Simulation summary

compound & space group & system & method & remark & result \\
\hline
Ga3As2Bi & I-4m2, tetragonal & - & MACE-MPA-0 (machine-learned potential) & - & volume 27 Å³ per atom \\
In2GaAlAs2P2 & Pmm2, orthorhombic & 3 + 3 superlattice & LDA & - & calculated band gap 0.7 eV \\
ZnSnSbAs & I2_12_12_1, orthorhombic & 1 + 1 superlattice & PET-MAD-S 1.6 (machine-learned potential) & - & energy of formation -0.2 eV per atom \\
CsSnClIBr & Pmmm & 1 + 1 superlattice & r2SCAN & - & hole mass (harmonic mean over directions) 0.360 m_e \\
TiWAl4 & F-43m, cubic & - & MACE-MPA-0 (machine-learned potential) & - & energy of formation -0.1 eV per atom \\
Cs2IBr & Pmma, orthorhombic & 2 + 2 superlattice & PET-OMat-S (machine-learned potential) & - & bulk modulus 11 GPa \\
PbGeSe2Te & - & sheet, two layers, turned 180°, Se over Te & rVV10 & - & lattice constant a 4.005 Å; mean distance to the nearest neighbour 2.812 Å; height between the outermost atoms 17.83 Å; spacing of the two layers' centres 10.22 Å \\
ZrTaMo & Cmmm, orthorhombic & 1 + 1 superlattice & r2SCAN & doubtful: it includes the strain energy of another functional's geometry & energy of formation 0.1 eV per atom \\
FeCoPt2B4 & Pm & - & SevenNet-0 (machine-learned potential) & doubtful: it relaxed to a cell whose proportions differ from the given one's by over 8% & energy of formation -0.3 eV per atom \\
MnBi2Te4 & - & sheet, two layers, parallel, Te over a deeper Te & vdW-DF-cx & - & electron affinity 3.9 eV \\
WTe2 (tungsten(IV) telluride) & - & sheet, two layers, parallel, Te over Te & rev-vdW-DF2 & - & binding energy of the two layers 0.203 J/m² \\
Pt6SbAs & P4/nmm & 2 + 2 superlattice & PBE & - & density 16.93 g/cm³; mean distance to the nearest neighbour 2.753 Å; lattice constant a 3.959 Å; lattice constant c 17.11 Å; mean distance from Sb to its 12 nearest neighbours 2.905 Å; mean distance from As to its 12 nearest neighbours 2.878 Å \\
GaS (gallium monosulfide) & - & sheet, two layers, turned 180°, S over S & PBE+D3(BJ) & - & binding energy of the two layers 0.187 J/m² \\
SnS2 (stannic sulfide) & - & sheet, two layers, parallel, S over a deeper S & r2SCAN+rVV10 & - & electron affinity 5.2 eV \\
Fe2Pt4CuNi & Pmma, orthorhombic & 2 + 2 superlattice & PW91 & doubtful: it includes the strain energy of another functional's geometry & energy of formation -0.2 eV per atom \\
VS2 (vanadium(IV) sulfide) & - & sheet, two layers, parallel, S over V & LDA & - & net moment 0.0 μB per atom \\